DFT results

* Pd5Pt3GeSi7 (space group #6): PBE calculated Eg 0.00 eV
* NiMoP2 (space group #194), (10-10)-oriented surface, slab thickness = 5.8 Å: PBE average DOS within approximately ±0.2 eV of the Fermi level 0.637 states/eV per atom
* tetradymite-type Sb2SeTe2 (space group R-3m), sheet, 1 layer: HSE06 electron affinity 4.11 eV
* Zn2SnGeO6 (space group #146), neutral tin antisite on the zinc site (Sn(Zn)) (site 2 of 2), supercell of 40 atoms: PBEsol calculated largest eigenvalue gap in the neighborhood of the Fermi level 1.030 eV, calculated energy gap between occupied and unoccupied states 0.414 eV